Simulation summary

r²SCAN gives the (11-20) surface plane of Chevrel-phase Mo6S8Sm a surface energy of 0.59 J/m2.
r²SCAN gives the (110) surface of FeAl4Si (I4/mcm) (no spin) a surface energy of 1.33 J/m2.